amorphous InGaZnO4 of low density (5.24 g/cm³), O atom (bonded to 1 Ga and 2 Zn at 1.83 to 1.96 Å), defect-free, quenched sample 8
functional: r2SCAN
remark: such values missed their lab check; a learned potential made the glass
quadrupole coupling C_Q of ¹⁷O: 4.75 MHz
field-gradient asymmetry η: 0.52

In-Ga-Zn oxide (amorphous, 1:3:2 metal atomic ratio), O atom (bonded to 1 Ga and 2 Zn; 3.80 Å from the defect) at an O vacancy (charge 0; the missing O was bonded to 2 In and 1 Ga; nearest metals In at 1.6 Å, Ga at 1.9 Å, In at 2.0 Å, Ga at 3.2 Å and Ga at 3.2 Å)
functional: LAK on r2SCAN geometries
remark: such values missed their lab check; a learned potential made the glass
quadrupole coupling C_Q of ¹⁷O: 3.92 MHz

In-Ga-Zn oxide (amorphous, 2:1:1 metal atomic ratio), O atom (bonded to 2 In and 1 Ga; to 3 In and 1 Ga without the defect; 3.51 Å from the defect) at interstitial H (charge +1; as a hydroxyl; nearest metals Ga at 2.3 Å, In at 2.4 Å, Ga at 2.5 Å, Ga at 2.8 Å and In at 3.0 Å)
functional: HSE06 on r2SCAN geometries
remark: such values missed their lab check; a learned potential made the glass
quadrupole coupling C_Q of ¹⁷O: -3.76 MHz

amorphous In-Ga-Zn oxide (In:Ga:Zn = 3:2:1), O atom (bonded to 1 In, 1 Ga and 1 Zn; 3.79 Å from the defect) at an O vacancy (charge +2; the missing O was bonded to 2 In and 1 Zn; nearest metals In at 2.3 Å, In at 2.6 Å, Zn at 2.8 Å, Ga at 2.9 Å and Ga at 3.4 Å)
functional: HSE06 on r2SCAN geometries
remark: such values missed their lab check; a learned potential made the glass
quadrupole coupling C_Q of ¹⁷O: -3.75 MHz